| Compound | Space group | Case | Theory | Result |
|---|---|---|---|---|
| MoSSe | - | sheet, two layers, parallel, Se over S | GGA-PBEsol | calculated E_g^dir 1.012 eV |
| HfGeSi2O8 | Pmm2 | 2:2 superlattice | GGA-PBEsol | hole conductivity effective mass (directional harmonic mean) 1.562 m_0 |